{"compound": "intermetallic BaMgPt2In", "space_group": "No. 119", "method": "PBEsol", "formation enthalpy [eV/atom]": -0.71}
{"compound": "intermetallic Mn2CoAl", "space_group": "No. 216", "system": "antimony substituting for aluminum (Sb_Al), 1 in every 8 substituted", "method": "HSE06", "remark": "doubtful: the moment doesn't fit the electron count, so bands are partly filled on this k-mesh", "theoretical HOMO-LUMO gap [eV]": 0.000, "net magnetic moment of the simulation cell (spin only) [μB]": 66.75, "maximum atom-resolved spin moment [μB]": 3.796}
{"compound": "Rh2Zn", "space_group": "I4/mmm", "method": "PET-OMAD-S (machine-learned potential)", "formation enthalpy [eV/atom]": -0.18}
{"compound": "ordered Ta0.5Nb0.5C", "space_group": "No. 164", "system": "boron substituting for carbon (B_C) (next to 4 Nb and 1 Ta), 1 in every 16 substituted", "method": "optB88-vdW", "remark": "doubtful: it includes the strain energy of another functional's geometry", "substitution energy E_sub [eV]": 0.56}
{"compound": "SrAl2H2 (strontium aluminum hydride)", "space_group": "No. 164", "method": "LDA", "theoretical band-gap energy [eV]": 0.00}
{"compound": "AsSeCl", "space_group": "No. 156", "method": "HSE06+D3(BJ)", "remark": "doubtful: it includes the strain energy of another functional's geometry", "formation enthalpy [eV/atom]": -0.37}
{"compound": "intermetallic Nb2Al3", "space_group": "No. 43", "method": "r²SCAN", "electronic density of states near the Fermi level (within about 0.4 eV) [states/eV per atom]": 0.519}
{"compound": "(100) intermetallic Ag7Cu2 surface", "space_group": "No. 12", "system": "thickness t = 8.6 Å", "method": "PBEsol", "electron work function [eV]": 4.39}
{"compound": "(110) intermetallic Mn3Co surface", "space_group": "No. 225", "system": "thickness t = 6.0 Å", "method": "r2SCAN+rVV10", "remark": "doubtful", "degree of spin polarisation around E_F [%]": -28.07}
{"compound": "Pt3B2 (platinum boride)", "space_group": "No. 167", "method": "MGGAC", "electronic density of states near the Fermi level (within about 0.2 eV) [states/eV per atom]": 0.123}
{"compound": "cubic perovskite potassium metatantalate", "system": "zirconium substituting for tantalum (Zr_Ta), 1 in every 8 substituted", "method": "BEEF-vdW", "remark": "doubtful", "net magnetic moment of the simulation cell (spin only) [μB]": 0.323, "maximum atom-resolved spin moment [μB]": 0.027}
{"compound": "ordered KInI2.5Br0.5", "space_group": "No. 1", "method": "PET-OMAD-S+D3(BJ) (machine-learned potential)", "bulk modulus [GPa]": 17}